Calculated properties

1. Cs4 O4 Rh1 [C2/m, No. 12]: mBEEF (remark: doubtful: it includes the strain energy of another functional's geometry) E$_{form}$ -1.30 eV atom⁻¹
2. Cr8 Rh1 [I4/mmm, No. 139]: HISS density of states within about 0.2 eV of the Fermi energy 0.511 states/eV per atom
3. O3 W1 [P-42$_{1}$m, No. 113], substitutional Pd impurity at the W site, 1/8 substitution: r²SCAN cell spin magnetic moment 2 μ_B, largest single-site spin moment (m$_{max}$) 0.786 μ_B
4. Cd1 Hg1 Mg1 Te3 [Cm, No. 8], substitutional Cu impurity at the Hg site, 1/6 substitution: PET-OMAD-S (machine-learned potential) energy of substitution 0.46 eV